## IrS$_2$ (Pnma, no. 62), N dopant on a S site, Wyckoff 4c, x = 0.26, y = 0.25, z = 0.68, in the chemical potential limit that most favors the defect
r2SCAN with HSE06 band edges results
formation energy at the VBM for charge state 0: 3.36 eV
formation energy at the VBM for charge state -1: 3.41 eV

## IrSb2 (P21/c), Sb vacancy, site 4e at 0.35 0.13 0.62, in the growth that favours it most
r2SCAN with HSE06 band edges results
remark: further charges may be stable
midgap formation energy: 2.81 eV

## Zr2ON2 (P1), C on O's site, site 1a at 0.29 0.3 0.82
r2SCAN with HSE06 band edges results
remark: further charges may be stable
ZPL (e⁻ capture at q = +3): 1.36 eV
lattice relaxation energy for electron capture by the +3 charge state: 0.56 eV
average phonon energy ⟨ħω⟩ for electron trapping at a defect of charge +3: 103 meV
S (Huang–Rhys, lower bound) for e⁻ capture at q = +3: 5.4
classical NMP barrier (e⁻ capture, initial charge state +3): 0.29 eV
emission maximum assuming radiative electron capture by a center of charge +3: 0.80 eV

## ThBaBr$_6$ (Pmma, no. 51), Tb dopant on a Th site
r2SCAN+rVV10 with HSE06 band edges results
remark: further charges may be stable
luminescence band width at room temperature for capture of an electron by the defect with charge 0: 0.57 eV